- bare Al(111), F atom (bonded to 2 Al of the surface) of reacted NF3 (split into N (on Al) and 3 × F (on Al)), coverage 0.91 per nm²: r²SCAN+rVV10 (remark: other products may be lower) shortest bond length F-Al (to the surface) 1.83 Å, longest bond length F-Al (to the surface) 1.85 Å, height above the adsorbate-free surface's top heavy atom 1.9 Å
- HF2⁻-induced splitting of Sc(OH)2(H2O)-OSc(OH)2(H2O) (Sc2O3 model cluster) at its Sc–O bond under aqueous conditions, 3 further explicit waters, etchant at 1 mol/L, a path on which the metal first binds the new group: ωB97M-V/C-PCM//B3LYP-D4 (remark: this method missed its lab check; includes the metal's uptake of water; the metal may hold too few waters; forms with a further bridge, which can be much lower, were left out) Gibbs energy of the reactant complex relative to the separated reactants (25 °C) -102.7 kJ/mol, Gibbs energy of the first transition state relative to the separated reactants (Sc-F forms, 25 °C) -76.9 kJ/mol, Gibbs energy of the third transition state relative to the separated reactants (Sc-O breaks, 25 °C) -122.1 kJ/mol
- non-crystalline In–Ga–Zn oxide with [In]:[Ga]:[Zn] = 2:3:1, O atom (bonded to 4 In; 3.87 Å from the defect) at an O vacancy (charge +2; the missing O was bonded to 2 In, 1 Ga and 1 Zn; nearest metals In at 2.0 Å, Zn at 2.0 Å, In at 2.4 Å, Ga at 2.6 Å and Ga at 3.6 Å): HSE06 on r²SCAN geometries (remark: such values missed their lab check; a learned potential made the glass; the sign means little, as η is near 1) quadrupole coupling C_Q of ¹⁷O -1.92 MHz
- monoclinic ZrO2 (space group P21/c), S-on-O substitution (S(O)), charge +2, at a 3-fold site of O, C1 symmetry, atom: the defect's S, with 1 O and 3 Zr as neighbours: HSE06 at r²SCAN's lattice single-atom (Einstein) wavenumber (stiffest axis, with all other atoms held) 488 cm-1
- N2H4* → NH2NH* + H* step on the (0001) facet of Ru precovered with 1.3 COD per nm², 1.59 nm² cell, cod: 1,5-cyclooctadiene: harmonic transition-state theory on optB88-vdW//rev-vdW-DF2 (remark: the same calculation in rev-vdW-DF2 missed its lab check on clean surfaces' barriers) log10 of the forward rate constant in s⁻¹ (200 °C) 6.7, log10 of the forward rate constant in s⁻¹ (300 °C) 7.9, log10 of the forward rate constant in s⁻¹ (400 °C) 8.7, log10 of the backward rate constant in s⁻¹ (300 °C, per site at unit coverages) -0.1
- α-cristobalite SiO2(101) with 4.9 single silanols per nm², O atom (in C10H24N3O3W; bonded to O and C) of the adsorbed product of the step O-W(NtBu)2(NMe2)* + O3 → O-W(NtBu)2(NMeCH2-OOOH)* (earlier: W(NtBu)2(NMe2)2 binds at O-H and loses NMe2 as HNMe2), coverage 0.61 per nm²: HSE06 ΔSCF on r²SCAN+rVV10 geometries (remark: not checked against measurements; the product may have lower forms; less sure, as electrons probably drifted into a level that the hole pulls down) core-level O 1s binding-energy shift (relative to O bonded to O in gaseous O3) -2.26 eV
- diffusion of C interstitials along the Σ5 (210) symmetric tilt boundary with [001] tilt axis in CsCl-type RuAl: PBEsol (remark: not checked against measurements) segregation energy from the same defect in bulk RuAl (negative if bound) -0.67 eV
- aqueous cleavage of the Ga-O bond of Ga(OH)2(H2O)-OIn(OH)2(H2O) (a cluster model of an oxide of In, Ga, Zn or Sn, such as IGZO or ITO) by F⁻, 3 further explicit waters, etchant at 1 mol/L, a path on which the metal first binds the new group: ωB97M-V/C-PCM//B3LYP-D4 (remark: this method missed its lab check; includes the metal's uptake of water; the metal may hold too few waters; forms with a further bridge, which can be much lower, were left out) Gibbs energy of the reactant complex relative to the separated reactants (25 °C) -59.7 kJ/mol, Gibbs energy of the first transition state relative to the separated reactants (Ga-F forms, 25 °C) -35.6 kJ/mol, Gibbs energy of the intermediate relative to the separated reactants (with the bond whole and a new group other than water on the metal, 25 °C) -63.4 kJ/mol
- hydroxylated wurtzite ZnO(0001), with 5.6 bridging OH per nm², surface Zn atom (bonded to 4 O; 1.3 Å below the adsorbate-free surface's top heavy atom; one of 2 alike) beside reacted iPrOH (split into C3H7O (on Zn) and H (on O)), coverage 0.92 per nm²: PBEsol ΔSCF on r²SCAN+rVV10 geometries (remark: the slab has an unscreened polarization field; the slab's own field lowers the top's lines by roughly 0.2 eV against the substrate's; its calibration, in a metal, may not carry over; other products may be lower) core-level Zn 2p3/2 binding energy (from the vacuum level of the adsorbate-free surface, calibrated to one measured line) 1024.64 eV
- In-Zn-O in the amorphous phase (In:Zn at. ratio 2:1), 17 non-hydroxyl O atoms (those within 4 Å of the defect) at two interstitial H from a split H2 (charge 0; as one H on metal and a hydroxyl; the metals nearest to either H are Zn at 1.6 Å, Zn at 1.7 Å, In at 2.6 Å, Zn at 2.6 Å and In at 2.6 Å): r²SCAN (remark: not checked against measurements; a learned potential made the glass) mean initial-state O 1s binding-energy shift (relative to the same atoms without the defect) -0.03 eV
- gaseous Si(CH2Ph)F3, name: (benzyl)trifluorosilane: G0W0@ωB97X-D3(BJ)//ωB97X-D3(BJ) binding energy of occupied level 19 (counted from the highest, with levels of like energy grouped) 19.7 eV, binding energy of occupied level 20 (counted from the highest, with levels of like energy grouped) 20.0 eV
- chlorinated α-Al2O3(0001), with 5.1 terminal Cl and 5.1 bridging OH per nm², band of the antisymmetric Al-O stretch of OH bonded to three Al (7 modes per cell), 1.4 nm² cell: PBEsol (remark: not checked against measurements; rough, from few k-points) infrared intensity (per cell, summed over both in-plane directions) 1600 km/mol
- anatase TiO2 (space group I41/amd), Mg on Ti's site next to N on O's site, charge 0, spin 1/2, about Cs symmetry, nucleus: N with 1 O at 1.36 Å and 2 Ti at 1.95 to 2.02 Å, part of the defect and with the most spin: r²SCAN on HSE06 geometries (remark: the sign means little, as η is near 1) quadrupole coupling eQVzz/h of ¹⁴N -4.92 MHz
- bare W(110), F atom (in F3W; bonded to W, and to W of the surface; one of 2 alike) of the adsorbed product of the step WF4* → WF3* + F* (earlier: WF6 dissociates at its bond to F, then the fragment gives F to the face), coverage 0.88 per nm²: PBEsol ΔSCF on r²SCAN+rVV10 geometries (remark: its lab check passed, but had no case like this; the product may have lower forms) core-level F 1s binding energy (from the Fermi level, calibrated to one measured line) 684.75 eV
- amorphous InGaZnO4 with a surface OH density of 6.9 nm⁻², band of the scissor of SiH2 bonded to two O (mixed with the bend of OH bonded to Ga and In; one mode per cell) at the reacting site after the step O-SiH2(NEt2)* + H2O → O-SiH2(OH)* + HNEt2 (earlier: SiH2(NEt2)2 binds at O-H and loses NEt2 as HNEt2), 1.2 nm² cell: PBEsol (remark: not checked against measurements; one small patch, and a learned potential made the glass; the product may have lower forms; rough, from few k-points) infrared intensity (per cell, summed over both in-plane directions) 60 km/mol
- hexagonal La2O3 (space group P-3m1), Al on La's site next to Ge on La's site, charge 0, spin 1/2, about C1 symmetry, nucleus: La with 7 O at 2.34 to 2.76 Å, 3.8 Å from the atom with the most spin, mean of 2 alike: r²SCAN on HSE06 geometries (remark: this charge is never the stable one; the isotropic part lacks core polarization) isotropic ¹³⁹La hyperfine coupling a 30.4 MHz, axial ¹³⁹La hyperfine coupling b (A∥ = a + 2b) 2.08 MHz
- substitutional As on the Se site in freestanding 1T-HfSe2 monolayer: HSE06 most stable charge with Fermi level in mid gap -1 e, highest stable charge 1 e, lowest stable charge -1 e
- amorphous In-Zn oxide (In:Zn = 5:1), O atom (bonded to 3 In and 1 Zn; 3.22 Å from the defect) at an O vacancy (charge 0; the missing O was bonded to 3 In; nearest metals In at 1.6 Å, In at 1.7 Å, In at 2.0 Å and In at 3.8 Å): r²SCAN (remark: not checked against measurements; a learned potential made the glass; with the core hole its sign may differ) initial-state O 1s binding-energy shift (relative to its element's mean in the defect-free film) 0.20 eV, initial-state O 1s binding-energy shift (relative to the same atom without the defect) -0.09 eV
- N1 Sc1 (space group Fm-3m): PBEsol lattice constant a 4.467 Å; vs expt.: a = 4.501 Å (rock-salt, relaxed)
- dissociation of N,N'-dimethylacetamidinate from Pd(OH)(Me-amd) in the gas phase, Me-amd: N,N'-dimethylacetamidinato: r²SCAN-D4//ωB97X-D3(BJ) (remark: not checked against measurements) bond dissociation energy at 0 K 2.96 eV
- non-crystalline In–Ga–Zn oxide with [In]:[Ga]:[Zn] = 4:1:1, Ga atom (bonded to 4 O; 3.90 Å from the defect) at an O vacancy (charge +2; the missing O was bonded to 3 In and 2 Zn; nearest metals In at 2.3 Å, Zn at 2.5 Å, In at 2.5 Å, Zn at 2.5 Å and In at 2.6 Å): r²SCAN (remark: not checked against measurements; a learned potential made the glass; includes a lasting rearrangement of the glass; without the cell's charged background, about 0.2 eV higher per unit of positive charge; with the core hole its sign may differ) initial-state Ga 1s binding-energy shift (relative to its element's mean in the defect-free film) 0.00 eV, initial-state Ga 1s binding-energy shift (relative to the same atom without the defect) -0.04 eV
- unsupported ultrathin film of rutile-phase TiO2 (P42/mnm) consisting of 6 cation planes parallel to (110), 2×1 cell, bare, doped with 1 Si for Ti per 38 Å² cell, dopants in the outermost cation layer: one-shot HSE06 on r²SCAN+rVV10 orbitals and geometries (remark: not checked against measurements; the k-mesh can miss a band edge) ionisation energy (face near the dopants) 8.38 eV, ionisation energy (far face) 8.29 eV
- parallel bilayer WSi2N4 sliding AbBcBbA BcCaCcB → AbBcBbA CaAbAaC (sites lettered from the bottom, anions in capitals), under a vertical pressure of 2 GPa, sites lettered from the bottom, anions in capitals: r²SCAN+rVV10 (remark: this method missed its lab check) width of a shear domain wall (Frenkel-Kontorova model) 5.90 nm
- the gas-phase dissociative electron attachment e⁻ + Si(GeH3)(NMe2)3 → Si(GeH3)(NMe2)2⁻ + NMe2: r²SCAN-D4//ωB97X-D3(BJ) (remark: not checked against measurements) thermochemical threshold energy at 0 K 2.38 eV
- AlN(10-10) fully covered with Al–OH and N–H groups (one adsorbate per top-layer Al or N), band of the O-H stretch of weakly hydrogen-bonded OH bonded to Al (one mode per cell) at the reacting site after the step O-H* + Hf(NMe2)4 → O-Hf(NMe2)3* + HNMe2, 0.9 nm² cell: r²SCAN+rVV10 (remark: the product may have lower forms) mean length of the stretching bonds 0.962 Å, hydrogen-bond length from H to C 2.59 Å
- (001)-oriented polar orthorhombic Hf0.5Zr0.5O2 (space group Pca2_1) between short-circuited titanium-terminated TiN(111) electrodes, 8 cation planes thick, ordered alloy, rock-salt TiN strained to fit the film, abrupt single-domain model, polarization counted from cubic fluorite, with V in place of all the outermost cations and 1/2 O added for each outermost cation at its top interface, polarized away from the top interface: RPBE on r²SCAN+rVV10 geometries (remark: not checked against measurements; some inner layers became distorted; sensitive to spin) out-of-plane electric field in the film (negative if it opposes the polarization) -8.6 MV/cm
- Ru1 Si1 (space group Pm-3m), vanadium-on-Si substitution, rich limits set by the pure elements or spontaneous vacancies, ignoring other compounds: RPBE on r²SCAN geometries (remark: not checked against measurements; the lone guest isn't fully relaxed; a moment differs between the k-meshes) solution energy (Ru-rich, V from bulk V) 0.06 eV, solution energy (Si-rich, V from bulk V) 0.53 eV
- cubic Y2O3, vacancy–N complex (V(Y)–N(O)), charge 0, spin 1, on the Y site with 6 O at a mean 2.28 Å, about C1 symmetry: HSE06 net spin on all the N atoms 1.34 electrons, net spin on all the O atoms 0.60 electrons, net spin on all the Y atoms 0.06 electrons
- Ge at the Σ7 (321)/[-111] symmetric tilt GB in bcc Mo, most stable site, one solute atom per 0.93 nm²: r²SCAN shortest Ge-Mo distance from the solute 2.54 Å, Bader charge of the Ge solute -0.67 e, Voronoi volume of the Ge solute 15.3 Å³
- aqueous-phase rupture of the Ta–O linkage in TaO(OH)2-OTaO(OH)2, a cluster mimicking Ta2O5, by HF2⁻ in the presence of NH4⁺, 3 further explicit waters, etchant at 1 mol/L, its parts already together, a path on which the metal first binds the new group: ωB97M-V/SMD//B3LYP-D4 (remark: this method missed its lab check; the vibrations don't confirm a saddle; includes the metal's uptake of water; the metal may hold too few waters; forms with a further bridge, which can be much lower, were left out) electronic energy of the second transition state relative to the separated reactants (Ta-F forms) -173.1 kJ/mol
- hydroxylated bixbyite In2O3(111) with 3.4 bridging OH/nm², reaction O-H* + Sn(tBu)(NMe2)3 → O-Sn(tBu)(NMe2)2* + HNMe2 (first ligand exchange), 1.78 nm² cell: r²SCAN+rVV10 (remark: this method missed its lab check on barriers; the path ends above the lowest product, and the step's own rise may be far lower) overall barrier (largest rise from any state to a later one, desorption included) 0.84 eV
- As2Se3 (amorphous), one HF molecule, at one cell's bottleneck, centred 2.06 Å from the nearest atom of the undisturbed glass, closest contact H to Se 2.03 Å: r²SCAN+rVV10 (remark: not checked against measurements; a learned potential made the glass; a lower path may be missing) barrier to permeation (highest point of the easiest path through the glass, relative to the free gas) 0.30 eV, barrier to diffusion (highest point of the easiest path through the glass, relative to the lowest site) 0.82 eV, zero-point correction to the barrier to permeation 0.04 eV